Simulation summary

ωB97M-V//ωB97X-D3(BJ) predicts that the entrance-channel complex of the gas-phase Ta(CH$_3$)$_2$Cl$_3$ + HCl → Ta(CH$_3$)Cl$_4$ + CH$_4$ protolysis (multiplicity: singlet) (remark: not checked against measurements) has an enthalpy relative to the separated reactants at 298 K of -11.7 kJ/mol.
PW6B95-D3(BJ)//ωB97X-D3(BJ) gives an intermediate of the gas-phase ligand exchange Ta(N(CH3)2)5 + SiH2Cl2 → Ta(N(CH3)2)4Cl + SiH2ClN(CH3)2 (in the singlet state, with the new bonds and those yet to be cleaved) (remark: not checked against measurements) an enthalpy relative to the separated reactants at 298 K of -33.0 kJ/mol.
r²SCAN-D4//ωB97X-D3(BJ) (ωB97X-V for some structures) gives the reactant complex of the gas-phase ligand exchange Mo(N(CH3)2)4 + AlCl3 → Mo(N(CH3)2)3Cl + Al(N(CH3)2)Cl2 (multiplicity: singlet) (remark: not checked against measurements; spin-contaminated) an enthalpy relative to the separated reactants at 298 K of -180.0 kJ/mol.
ωB97M-V//ωB97X-D3(BJ) predicts that an intermediate complex in the ligand exchange PtF$_6$ + SiCl$_4$ → PtClF$_5$ + SiCl$_3$F in the gas phase (triplet, whose only reacting bonds are the old Pt-F and the new Si-F) (remark: not checked against measurements; strong spin-orbit coupling is left out) has an enthalpy relative to the separated reactants at 298 K of -103.0 kJ/mol.
r²SCAN-D4//ωB97X-D3(BJ) gives the product complex of the gas-phase protolysis NiCp2 + HBr → NiCpBr + CpH (triplet state) (remark: not checked against measurements) an enthalpy relative to the separated reactants at 298 K of -35.9 kJ/mol.
PW6B95-D3(BJ)//ωB97X-D3(BJ) predicts that the reactant complex of the gas-phase reaction MoO2(acac)2 + cyclo[NHSiH2NHSiH2] → MoO2(cyclo[NSiH2NHSiH2])(acac) + Hacac (singlet; second reactant: a molecular model of a silazane ring of two Si; surface modeled: silicon nitride; Hacac: acetylacetone (enol), acac: acetylacetonate) (remark: not checked against measurements; a structure keeps a stray imaginary mode) has an enthalpy relative to the separated reactants at 298 K of -35.7 kJ/mol.
PBE0-D3(BJ)//ωB97X-D3(BJ) gives the reactant complex of the gas-phase insertion Al(CH3CH(CH3)O)(CH3)2 + GeH2 → Al(CH3CH(CH3)O)(GeH2CH3)(CH3) (multiplicity: singlet) (remark: not checked against measurements) an enthalpy relative to the separated reactants at 298 K of -155.4 kJ/mol.
ωB97M-V//ωB97X-D3(BJ) gives the post-reaction complex of the ligand exchange RuH(O)F$_3$ + BH$_3$ → RuH$_2$(O)F$_2$ + BH$_2$F in the gas phase (multiplicity: singlet) (remark: not checked against measurements; a species has a lower, rearranged form) an enthalpy relative to the separated reactants at 298 K of -215.0 kJ/mol.